Simulation summary

TASK run on V_O defect in the interface region of a-Al₂O₃ on a-InGa₃Zn₂O₈, a-Al₂O₃ side of interface 1, d = 0.7 Å (remark: one site in one model; one charge is only metastable; a lower structure may be missing; the same calculation in HSE06 missed its lab check) finished: thermodynamic charge-state transition energy (+2/+1) measured from the valence band top of amorphous InGa₃Zn₂O₈ = 3.72 eV, thermodynamic charge-state transition energy (+2/0) measured from the valence band top of amorphous InGa₃Zn₂O₈ = 3.24 eV
HSE run on V_O defect in the interface region of a-HfO₂ on a-InGa₃Zn₂O₈, at a depth of 0.7 Å in amorphous InGa₃Zn₂O₈ from interface 1, with 1 Ga, 1 Hf and 1 Zn nearest neighbors (remark: one site in one model; a metastable level; the glass itself may hold the carrier; includes a wider rearrangement of the stack; not converged with the cell's size; this method missed its lab check) finished: thermodynamic charge-state transition energy (+1/0) measured from the valence band top of amorphous InGa₃Zn₂O₈ = 2.33 eV, trap depth below the conduction band of amorphous InGa₃Zn₂O₈, +1/0 transition = 0.53 eV, thermodynamic charge-state transition energy (+1/0) measured from the valence band top of amorphous HfO₂ = 1.79 eV, trap depth below the conduction band of amorphous HfO₂, +1/0 transition = 3.76 eV